4H-SiC, fluorine–vacancy defect pair (F_C–Va_C), on the quasi-cubic site of C and the quasi-cubic site of C, net spin 1 μB at charge +2 and 0 μB at charge +1, in a metastable form at charge +1 by HSE (remark: such barriers missed their lab check, and real ones can be far lower) -> Marcus-theory energy barrier to electron capture, initial charge +2 0.87 eV, classical hole capture barrier at charge +1 from the configuration coordinate diagram 0.66 eV, activation barrier for capture of a hole at charge +1, Marcus model 0.36 eV
wurtzite GaN, lithium–magnesium defect pair (Li_Ga–Mg_Ga), net spin 2 μB at charge -1 and 1 μB at charge -2 by HISS (remark: the pair isn't bound at some charges; such barriers missed their lab check, and real ones can be far lower) -> Marcus-theory energy barrier to electron capture, initial charge -1 0.96 eV, activation barrier for capture of a hole at charge -2, Marcus model 0.09 eV
anatase TiO2 (I41/amd), vacancy of Ti, net spin 1 μB at charge -1 and 0 μB at charge -2, in a metastable form at charge -1 by DD-r2SCAN (remark: one charge is never the lowest (negative U); the carrier changes its orbital on the way; the host also self-traps holes; such barriers missed their lab check, and real ones can be far lower) -> activation barrier for capture of a hole at charge -2, Marcus model 0.00 eV
diamond-cubic Ge, carbon–phosphorus defect pair (C_Ge–P_Ge), net spin 1 μB at charge 0 and 0 μB at charge -1 by DD-r2SCAN (remark: the pair isn't bound at some charges; such barriers missed their lab check, and real ones can be far lower) -> Marcus-theory energy barrier to electron capture, initial charge 0 0.00 eV, activation barrier for capture of a hole at charge -1, Marcus model 0.38 eV
zinc blende AlAs, oxygen dopant on an arsenic site, net spin 0 μB at charge +1 and 1 μB at charge 0 by r²SCAN (remark: other motions may carry the capture; such barriers missed their lab check, and real ones can be far lower) -> Marcus-theory energy barrier to electron capture, initial charge +1 0.03 eV
monoclinic InGaZnO4 (P2/m), tungsten–vacancy defect pair (W_In–Va_Ga), with its cations ordered, on the In site with 6 O neighbours at a mean 2.19 Å, net spin 2 μB at charge +2 and 1 μB at charge +1 by DD-r2SCAN (remark: such barriers missed their lab check, and real ones can be far lower) -> Marcus-theory energy barrier to electron capture, initial charge +2 0.50 eV, activation barrier for capture of a hole at charge +1, Marcus model 0.00 eV
hexagonal La2O3 (P-3m1), bismuth dopant on a lanthanum site, net spin 0 μB at charge 0 and 1 μB at charge -1, in a metastable form at charge 0 by r²SCAN (remark: one charge is never the lowest (negative U); the host also self-traps holes; from an extrapolated curve; such barriers missed their lab check, and real ones can be far lower) -> activation barrier for capture of a hole at charge -1, Marcus model 0.78 eV
cubic In2O3, nitrogen–vacancy defect pair (N_O–Va_In), on the In site with 6 O neighbours at a mean 2.19 Å, net spin 0 μB at charge +2 and 1 μB at charge +1 by HISS (remark: it has rearranged away from the named sites; one charge is never the lowest (negative U); the host also self-traps holes; from an extrapolated curve; such barriers missed their lab check, and real ones can be far lower) -> activation barrier for capture of a hole at charge +1, Marcus model 0.20 eV